r²SCAN predicts that La3Cu2Au4 (C2/m) has a mean Bader basin volume (La) of 21.9 Å³, a mean Bader basin volume (Cu) of 17.7 Å³ and a mean Bader basin volume (Au) of 26.9 Å³.
r²SCAN+rVV10 gives Sn2O(C4O4)·H2O (C2/m) a mean Bader basin volume (Sn) of 23.3 Å³, a mean Bader basin volume (H) of 1.6 Å³, a mean Bader basin volume (C) of 7.1 Å³ and a mean Bader basin volume (O) of 15.5 Å³.
r²SCAN predicts that RhPtIn2 (P4/mmm, No. 123) has a mean Bader basin volume (Pt) of 20.6 Å³, a mean Bader basin volume (Rh) of 18.1 Å³ and a mean Bader basin volume (In) of 14.8 Å³.
r²SCAN gives La3Mn2Ga9 (Immm, No. 71) a mean Bader basin volume (La) of 22.3 Å³, a mean Bader basin volume (Mn) of 15.7 Å³ and a mean Bader basin volume (Ga) of 20.1 Å³.
r²SCAN predicts that ScPdAs (P2_1/m, No. 11) has a mean Bader basin volume (Sc) of 11.0 Å³, a mean Bader basin volume (Pd) of 18.8 Å³ and a mean Bader basin volume (As) of 21.4 Å³.
r²SCAN predicts that TaNiSi (Pnma, No. 62) has a mean Bader basin volume (Ta) of 13.8 Å³, a mean Bader basin volume (Ni) of 12.3 Å³ and a mean Bader basin volume (Si) of 13.7 Å³.
r²SCAN predicts that Ca4ZrTi3Si4O20 (P-1, No. 2) has a mean Bader basin volume (Ca) of 12.0 Å³, a mean Bader basin volume (Zr) of 9.7 Å³, a mean Bader basin volume (Ti) of 6.8 Å³, a mean Bader basin volume (Si) of 2.8 Å³ and a mean Bader basin volume (O) of 14.4 Å³.
r²SCAN predicts that CrRh4Zn3 (Pmmm, No. 47) has a mean Bader basin volume (Cr) of 9.7 Å³, a mean Bader basin volume (Rh) of 16.4 Å³ and a mean Bader basin volume (Zn) of 10.6 Å³.